DFT results

With ωB97X-D3(BJ), we obtain for the transition state for the insertion reaction SiHCl3 + SiH2 → SiH2ClSiHCl2 in the gas phase (singlet path) a modulus of the imaginary frequency ω‡ of 185 1/cm and a sum of Hirshfeld atomic charges Σq over the fragment from reactant 1 of 0.04 e.

Calculations on an O atom (bonded to 3 In and 1 Zn; 2.64 Å from the defect) at interstitial H (charge -1; as H on metal; nearest metals In at 1.8 Å, Zn at 2.1 Å, In at 2.8 Å, Ga at 3.1 Å and Zn at 3.3 Å) in InGaZnO4 quenched into the amorphous state at 270 K ps⁻¹ with HSE06 on r2SCAN geometries (remark: such values missed their lab check; a learned potential made the glass; usually not the lowest form at this charge; includes a lasting rearrangement of the glass) yield a C_Q (e²qQ/h) of ¹⁷O of -3.62 MHz.

Calculations on a 4-atom nickel nucleus on the clean MgO(100) surface (lowest heaped or upright form) with r2SCAN+rVV10 yield a closest Ni···Ni contact within the cluster of 2.24 Å, a nearest-neighbour distance to surface O of 1.89 Å, an overall charge state of the cluster from Bader charge analysis of -0.29 e, a μ_spin(cluster), Hirshfeld of 3.9 Bohr magnetons and a binding energy of the cluster to the surface, relative to the free cluster in the same frozen geometry (positive if bound) of 3.52 eV.

Calculations on the reaction CH2C(CH)O* → CH2CCH* + O* on Si-terminated NiSi2(111) with rev-vdW-DF2 yield a length of the breaking C-O bond in the transition state of 1.84 Å, a TS imaginary mode frequency with a frozen slab (absolute value) of 412 1/cm, a transition-state net Bader charge of the adsorbate of -2.58 e and a ΔZPE‡ (forward) of -0.11 eV.

With r2SCAN+rVV10, we obtain for wurtzite GaN doped with 4.17% Y on the cation sites (stress-free, one quasi-random Ga46Y2N48 cell, single domain) (remark: this method missed its lab check) a piezoelectric charge coefficient (d33) of 3.5 pm/V, a piezoelectric charge coefficient (d31) of -1.8 pm/V, a piezoelectric charge coefficient (d15) of -3.7 pm/V and an effective thin-film piezoelectric constant d33,f, clamped in plane, along c of 2.50 pm/V.

With DFT-HSE06, we obtain for the N(O) defect in ferroelectric lithium metaniobate a d_min(N–O), q = +5 of 1.23 Å, a nitrogen displacement from the lattice site in the +5 charge state of 1.50 Å, a d_min(N–O), q = +4 of 1.33 Å, a nitrogen displacement from the lattice site in the +4 charge state of 1.55 Å, a d_min(N–Nb), q = -1 of 1.82 Å and a nitrogen displacement from the lattice site in the -1 charge state of 0.06 Å.

Calculations on the gas-phase metathesis of TaBr5 with SiH3N(CH3)2 to form Ta(N(CH3)2)Br4 and SiH3Br with PBE0-D3(BJ)//ωB97X-D3(BJ) (remark: not checked against measurements) yield a ΔH‡(298 K) relative to separated reactants on the singlet surface of 16.7 kJ/mol.

Calculations on the Co(Ga) defect in monoclinic gallium sesquioxide (charge -1, spin 3/2, on the Ga site with 6 O at a mean 2.00 Å, about Cs symmetry, nucleus: Ga with 4 O at 1.81 to 1.87 Å, 3.34 Å from the atom with the most spin, mean of 2 alike) with r2SCAN on HSE06 geometries (remark: the isotropic part lacks core polarization; in a test radical the isotropic part was over 25% off the all-electron value) yield an isotropic hyperfine parameter a(⁶⁹Ga) of 3.27 MHz and a b(⁶⁹Ga) (axial hf term, A∥ = a + 2b) of 0.38 MHz.

With DFT-r2SCAN, we obtain for an O atom (bonded to 3 Ga; 2.72 Å from the defect) at an O vacancy holding two H (charge 0; as two H on metals; the missing O was bonded to 2 Ga and 1 Zn; nearest metals Ga at 1.7 Å, Zn at 2.0 Å, Ga at 2.0 Å, Ga at 3.1 Å and In at 3.4 Å) in amorphous multicomponent oxide with In, Ga and Zn cations in a mole ratio of 1:3:2 (remark: not checked against measurements; a learned potential made the glass; with the core hole its sign may differ) an initial-state O 1s core-level binding energy shift relative to the O average in the defect-free film of 0.17 eV and a change in the atom's initial-state O 1s binding energy on introducing the defect of -0.19 eV.

With DFT (LDA), we obtain for wurtzite GaN doped with 16.7% B on the cation sites ((0001) film at +2% biaxial strain, one quasi-random Ga40B8N48 cell, lowest unconstrained path found for polarization reversal in 48 formula units) (remark: not checked against measurements) a ferroelectric switching barrier of 100.7 meV per formula unit.

Calculations on the gas-phase reaction TiCl3(OMe) → TiHCl3 + HCHO with ωB97M(2)//PBE0-D3(BJ) (remark: not checked against measurements) yield a molar enthalpy of reaction, Δ_rH_m, at 298 K of 280.3 kJ/mol.

With DFT-r2SCAN, we obtain for the Mg(i) defect in tungstia (No. 14) a d_min(Mg–O), q = +2 of 2.12 Å.

Calculations on Al on N's site in wurtzite AlN (P63mc) (charge -1, spin 1/2, about Cs symmetry, nucleus: Al with 3 N at 1.91 to 1.92 Å and 1 Al at 2.27 Å, 2.27 Å from the atom with the most spin) with DFT-HSE06 (remark: the isotropic part lacks core polarization) yield a principal ²⁷Al hyperfine coupling of smallest magnitude of -22.8 MHz, an aluminum-27 A-tensor principal value ranked second by magnitude of -23.4 MHz and a principal ²⁷Al hyperfine coupling of largest magnitude of -26.4 MHz.

With DFT-r2SCAN, we obtain for the Pt(Si) defect in 4H-carborundum (No. 186) (4H polytype, hexagonal (h) Si site, charge +2) a Pt self-force constant (same in all directions) of 19.5 eV/Å².

Calculations on an unsupported (011) nanosheet comprising 8 cationic layers of orthorhombic Pca21-HfO2 (polar axis c, with 1 HF taken up on each face per 37 Å² cell) with r2SCAN+rVV10 (remark: not checked against measurements; it may have no barrier to the lower form; sensitive to the arrangement of H; only metastable) yield an electron potential energy in vacuum outside the positive polar surface minus that outside the negative one of -2.26 eV.

With transition-state theory on r2SCAN+rVV10, we obtain for tetrakis(dimethylamido)hafnium adsorbed on a full inhibitor layer of bis(dimethylamino)dimethylsilane (bound by SiMe2(NMe2)2 → SiC4H12N* + C2H6N*; 1.3 per nm²), less one molecule per cell, on clean (001) surface of C54-TiSi2 (1.57 nm² cell) (remark: not checked against measurements; the slab has a lower form; with estimated vibrations) an Arrhenius activation energy for molecular desorption (250 °C) of 3.14 eV, a log10(A_des / s⁻¹) for molecular desorption at 250 °C of 24.1, a log10 of the first-order rate constant for molecular desorption in s⁻¹ at 150 °C of -13.3, a log10 of the first-order rate constant for molecular desorption in s⁻¹ at 250 °C of -6.1 and a log10 of the first-order rate constant for molecular desorption in s⁻¹ at 350 °C of -1.3.